Sc5Al2N7 [C2/m] by MACE-MPA-0 (machine-learned potential) => E$_{f}$ -1.68 eV atom⁻¹
Ta$_{2}$O$_{5}$ [Cmmm, no. 65] by DFT-PBE => E$_{f}$ -2.85 eV atom⁻¹ [expt.: Ta2O5 (phase not stated): formation enthalpy -2089.2 kJ/mol]
HfPtGe$_{2}$ [Pmn2$_{1}$, no. 31] by DFT-PBE => E$_{f}$ -0.49 eV atom⁻¹
ordered W$_{0.5}$Mo$_{0.5}$Se$_{0.5}$Te$_{1.5}$ [P3m1, no. 156] by rev-vdW-DF2 => E$_{f}$ -0.26 eV atom⁻¹
Hf2SnS6 [C2/m], sheet, 1 layer by optB88-vdW => E$_{f}$ -1.29 eV atom⁻¹
VWN$_{2}$ [Imm2, no. 44] by DFT-PBE => E$_{f}$ -0.75 eV atom⁻¹
LiSrAl2InP4 [P-42m] by DFT-PBEsol => E$_{f}$ -0.50 eV atom⁻¹
ordered Sc$_{0.8}$In$_{0.2}$N [C2/m, no. 12] by r2SCAN+SOC (remark: doubtful: it includes the strain energy of another functional's geometry) => E$_{f}$ -1.72 eV atom⁻¹
ordered OsRuGe$_{0.5}$Sn$_{1.5}$ [P1, no. 1] by SCAN (remark: doubtful: it includes the strain energy of another functional's geometry) => E$_{f}$ 0.17 eV atom⁻¹
In4Al4S3Se5 [Pm] by PET-OMAD-S+D3(BJ) (machine-learned potential) => E$_{f}$ -0.58 eV atom⁻¹
ZrAgGe [I4/mmm] by DFT-PBEsol => E$_{f}$ -0.57 eV atom⁻¹
ordered Cd$_{0.75}$Zn$_{0.25}$S$_{0.5}$Se$_{0.5}$ [R3m, no. 160] by PET-OMat-S (machine-learned potential) => E$_{f}$ -0.63 eV atom⁻¹
ordered HgS$_{0.5}$Se$_{0.5}$ [P3m1, no. 156] by DFT-PBEsol => E$_{f}$ -0.18 eV atom⁻¹
ordered GaSe$_{0.5}$S$_{0.5}$ [P-3m1, no. 164] by PBE+D3(BJ) => E$_{f}$ -0.63 eV atom⁻¹
GaAlO$_{3}$ [R32, no. 155] by DFT-PBE => E$_{f}$ -2.40 eV atom⁻¹
ordered Cd$_{0.5}$Zn$_{0.5}$ClBr [Cm, no. 8] by DFT (LDA) => E$_{f}$ -1.22 eV atom⁻¹
ordered PtS$_{0.5}$Se$_{1.5}$ [Pm, no. 6], sheet, 1 layer by SevenNet-0 (machine-learned potential) (remark: doubtful: it includes the strain energy of another functional's geometry) => E$_{f}$ -0.37 eV atom⁻¹
ordered InSe$_{0.5}$S$_{0.5}$ [P2$_{1}$/m, no. 11] by DFT (LDA) (remark: doubtful: it includes the strain energy of another functional's geometry) => E$_{f}$ -0.53 eV atom⁻¹
Al$_{2}$PCl [Pmn2$_{1}$, no. 31], sheet, 1 layer by SevenNet-0+D3(BJ) (machine-learned potential) => E$_{f}$ -0.55 eV atom⁻¹
anduoite (RuAs$_{2}$) by DFT-r2SCAN => E$_{f}$ -0.46 eV atom⁻¹
HfSnS$_{2}$Se$_{2}$ [Pm, no. 6], sheet, 1 layer by rev-vdW-DF2 (remark: doubtful: it includes the strain energy of another functional's geometry) => E$_{f}$ -0.85 eV atom⁻¹
W2GeSi3 [Amm2] by AM05 (remark: doubtful: it includes the strain energy of another functional's geometry) => E$_{f}$ -0.37 eV atom⁻¹
CdAl2HfO6 [P-3m1] by DFT-PBE => E$_{f}$ -2.60 eV atom⁻¹
TiNbGe2 [Cmmm] by DFT-PBE (remark: doubtful: it includes the strain energy of another functional's geometry) => E$_{f}$ -0.34 eV atom⁻¹
AuCuSn$_{2}$ [P3m1, no. 156] by PBE+D3 => E$_{f}$ -0.11 eV atom⁻¹
ordered Sn$_{0.25}$Ge$_{0.25}$Si$_{0.5}$O$_{2}$ [C2, no. 5] by DFT-PBE => E$_{f}$ -2.06 eV atom⁻¹
Ta$_{3}$SeS$_{3}$ [Cm, no. 8] by MACE-MPA-0 (machine-learned potential) => E$_{f}$ -0.87 eV atom⁻¹
Ga$_{3}$NAs$_{2}$ [Cm, no. 8] by DFT (LDA) => E$_{f}$ -0.30 eV atom⁻¹
Y4O4BrCl3 [I4mm] by SevenNet-0 (machine-learned potential) => E$_{f}$ -3.08 eV atom⁻¹
ordered InP$_{0.8}$Sb$_{0.2}$ [R3m, no. 160] by DFT-PBEsol => E$_{f}$ -0.14 eV atom⁻¹
Ti$_{2}$NO [R-3m, no. 166] by DFT-PBE (remark: doubtful: it includes the strain energy of another functional's geometry) => E$_{f}$ -2.13 eV atom⁻¹
Li2MnFeAs2O8 [Pmc21] by DFT-r2SCAN (remark: not the ground state) => E$_{f}$ -1.75 eV atom⁻¹